a regular Ga atom (as a self-trapping site) near the interface of amorphous SiO2 on amorphous InGaZnO4 (2.0 Å into the amorphous InGaZnO4 from interface 1, at a site bonded to 4 O, Fermi level at the VBM of amorphous InGaZnO4) was studied in HISS (remark: one site in one model; not checked against measurements), where its ΔEf for charge 0 relative to the neutral site as built equals 0.00 eV.
a regular O atom (as a self-trapping site) near the interface of amorphous Al2O3 on amorphous InGa3Zn2O8 (0.1 Å into the amorphous InGa3Zn2O8 from interface 1, at a site bonded to 1 Al + 1 Ga, Fermi level at the VBM of amorphous InGa3Zn2O8) was studied in HSE06 (remark: one site in one model; not checked against measurements), where its ΔEf for charge 0 relative to the neutral site as built equals 0.00 eV.